{"formula": "CmHO", "sg": "F-43m", "xc": "r²SCAN", "total magnetization [μB per formula unit]": 0.00}
{"formula": "ZnCm2Po2O6(SO4)2", "sg": "P-1", "xc": "r²SCAN", "total magnetization [μB per formula unit]": 0.00}
{"formula": "Ba2Cu3CmO6", "sg": "P4/mmm", "xc": "r²SCAN", "total magnetization [μB per formula unit]": 0.00}
{"formula": "Sr2CoCmO6", "sg": "P-1", "xc": "r2SCAN+U", "total magnetization [μB per formula unit]": 0.00}
{"formula": "Rh2Cm2O7", "sg": "#227", "xc": "r²SCAN", "total magnetization [μB per formula unit]": 12, "net magnetization [T]": 1.03, "spin polarization P at the Fermi energy [%]": 100}
{"formula": "CoCm2(SO4)2(TeO3)2", "sg": "#2", "xc": "r2SCAN+U", "total magnetization [μB per formula unit]": 3, "net magnetization [T]": 0.12}
{"formula": "Cm2AsSe", "sg": "#166", "xc": "r2SCAN+rVV10", "total magnetization [μB per formula unit]": 0.00}
{"formula": "CmIr3P", "sg": "#107", "xc": "r²SCAN", "total magnetization [μB per formula unit]": 6.75, "net magnetization [T]": 0.93, "spin polarization P at the Fermi energy [%]": 36}
{"formula": "ScCm2NbO7", "sg": "#74", "xc": "r²SCAN", "total magnetization [μB per formula unit]": 0.00}
{"formula": "EuFe4Cm3O12", "sg": "#6", "xc": "r2SCAN+U", "total magnetization [μB per formula unit]": 13, "net magnetization [T]": 0.64}
{"formula": "NaCmBr4", "sg": "P-1", "xc": "r2SCAN+rVV10", "total magnetization [μB per formula unit]": 0.00}
{"formula": "CuCm2(SO4)2(TeO3)2", "sg": "#2", "xc": "r2SCAN+U", "total magnetization [μB per formula unit]": 0.00}
{"formula": "CsCmNb2O7", "sg": "Pmc21", "xc": "r²SCAN", "total magnetization [μB per formula unit]": 0.00}
{"formula": "Ce3CmZr4O14", "sg": "#166", "xc": "r2SCAN+U", "total magnetization [μB per formula unit]": 10, "net magnetization [T]": 0.38}
{"formula": "Cm2MoN4", "sg": "#70", "xc": "r²SCAN", "total magnetization [μB per formula unit]": 0.00}
{"formula": "FrCm(SeO4)2", "sg": "P-3", "xc": "r²SCAN", "total magnetization [μB per formula unit]": 0.00}
{"formula": "Sr2Mn2CmO7", "sg": "#139", "xc": "r2SCAN+U", "total magnetization [μB per formula unit]": 0.00, "spin polarization P at the Fermi energy [%]": 100}
{"formula": "Cm(HF)(BF4)2F", "sg": "#11", "xc": "r²SCAN", "total magnetization [μB per formula unit]": 0.00}
{"formula": "NaCmTiO4", "sg": "#129", "xc": "r²SCAN", "total magnetization [μB per formula unit]": 0.00}
{"formula": "SrCmVO4", "sg": "#39", "xc": "r2SCAN+U", "total magnetization [μB per formula unit]": 5, "net magnetization [T]": 0.63}
{"formula": "UCm4O10", "sg": "#87", "xc": "r²SCAN", "total magnetization [μB per formula unit]": 26, "net magnetization [T]": 1.53, "spin polarization P at the Fermi energy [%]": 100}
{"formula": "AmCmV2O8", "sg": "I-4m2", "xc": "r²SCAN", "total magnetization [μB per formula unit]": 0.00}
{"formula": "CmMoO4Cl", "sg": "#7", "xc": "r²SCAN", "total magnetization [μB per formula unit]": 0.00}
{"formula": "ZnCm6Si2S14", "sg": "#143", "xc": "r²SCAN", "total magnetization [μB per formula unit]": 0.00}
{"formula": "Cm2OS2", "sg": "#14", "xc": "r²SCAN", "total magnetization [μB per formula unit]": 0.00}
{"formula": "K5CmMo4O16", "sg": "#10", "xc": "r²SCAN", "total magnetization [μB per formula unit]": 7, "net magnetization [T]": 0.19}
{"formula": "BaCmAgPo3", "sg": "Cmcm", "xc": "r2SCAN+rVV10", "total magnetization [μB per formula unit]": 0.00}
{"formula": "K2Fe4Cm2O11", "sg": "#65", "xc": "r2SCAN+U", "total magnetization [μB per formula unit]": 0.00}
{"formula": "LaAl2CmO6", "sg": "#44", "xc": "r²SCAN", "total magnetization [μB per formula unit]": 7, "net magnetization [T]": 0.76}
{"formula": "CmVS3", "sg": "#62", "xc": "r²SCAN", "total magnetization [μB per formula unit]": 5, "net magnetization [T]": 0.62}
{"formula": "Cm2SnI2", "sg": "#164", "xc": "r2SCAN+rVV10", "total magnetization [μB per formula unit]": 0.00}
{"formula": "Na3CmO4", "sg": "#69", "xc": "r²SCAN", "total magnetization [μB per formula unit]": 5, "net magnetization [T]": 0.56, "spin polarization P at the Fermi energy [%]": 100}